With PBEsol, we obtain for LiBGeO4 (I-4) ((001) plane strained biaxially by -1.2%) an effective mass of electrons of 0.58 mₑ.
With PBE, we obtain for the indium gallium aluminum oxide In2GaAlO6 (Cm) (+6.75% shear deformation between [100] and [010]) an effective mass of electrons of 0.22 mₑ.
With vdW-DF-cx, we obtain for rock-salt RbH ((001) plane strained biaxially by -0.75%) (remark: doubtful: the differences between the cells may be largely numerical noise or rounding) an effective mass of electrons of 0.44 mₑ.
With PBE, we obtain for Sn3PO4F3 (R3) (-0.8% [1-100] uniaxial strain) (remark: doubtful) an effective mass of electrons of 0.87 mₑ.
Calculations on h-BN (P63/mmc) (-2.25% biaxial (0001) strain at constant perpendicular cell length) with non-SCC DFTB+LJ (tight binding) yield an effective mass of electrons of 0.53 mₑ.
Calculations on WMoS2Se2 (Pm) with rev-vdW-DF2 (remark: doubtful) yield an effective mass of electrons of 0.53 mₑ.
Calculations on CdBiS2Cl (Pnma) with PBE yield an effective mass of electrons of 0.37 mₑ.
With WC, we obtain for Ga3Al2P2Sb3 (Cm) an effective mass of electrons of 0.09 mₑ.
With r2SCAN, we obtain for the yttrium scandium gallium nitride YScGa4N6 (Cm) ((100) plane strained biaxially by -1.6%) an effective mass of electrons of 0.71 mₑ.
Calculations on ordered Sn0.5Si0.5O2 (F-43m) with PBEsol+U yield an effective mass of electrons of 0.49 mₑ.
With PBEsol, we obtain for 21R-SiC (+2.25% shear deformation between [0001] and [1-100]) an effective mass of electrons of 0.45 mₑ. In experiments on unstrained SiC (alpha, wurtzite, P63mc), the electron mass is 0.6 m_e (300 K).
With LDA, we obtain for K5SeCl3 (P-62m) an effective mass of electrons of 0.45 mₑ.
Calculations on the scandium nickel antimonide ScNiSb (F-43m) (fixed YNiSb cell) with PBE (remark: doubtful: the gap is so narrow that the bands may be inverted) yield an effective mass of electrons of 0.91 mₑ.
Calculations on Mg2SnGeO6 (R3) (under uniaxial strain of +2% in the [11-20] direction, other dimensions fixed) with PBE yield an effective mass of electrons of 0.29 mₑ.
With LDA, we obtain for the lutetium gallium scandium oxide Lu2GaScO6 (P-6m2) an effective mass of electrons of 0.84 mₑ.
Calculations on the strontium lanthanum tin oxide SrLa2SnO6 (P21/c) (external pressure of 6 GPa) with PBEsol yield an effective mass of electrons of 0.52 mₑ.
Calculations on the barium calcium hafnium oxide BaCaHf2O6 (Pm) with RPBE yield an effective mass of electrons of 0.54 mₑ.
With PBEsol, we obtain for ordered GaP0.4As0.6 (R3m) an effective mass of electrons of 0.06 mₑ.
With PBE+D3(BJ), we obtain for the lead zinc iodide PbZnI4 (P3m1) ((0001) plane strained biaxially by +1.2%) an effective mass of electrons of 0.49 mₑ.
Calculations on MgAl2SnO6 (R32) with LDA yield an effective mass of electrons of 0.33 mₑ.
Calculations on ordered Si0.25Ge0.75C (P-43m) with PBEsol yield an effective mass of electrons of 0.38 mₑ.
With PBEsol, we obtain for YLuSi2O7 (C2) an effective mass of electrons of 0.49 mₑ.
With r²SCAN+D3(BJ), we obtain for ordered Mg0.5Zn0.5Cl2 (P-4m2) (+2% [110] uniaxial strain) an effective mass of electrons of 0.45 mₑ.
With LDA, we obtain for AsSbSe2Te (R3m) (remark: doubtful: the gap is so narrow that the bands may be inverted) an effective mass of electrons of 0.21 mₑ.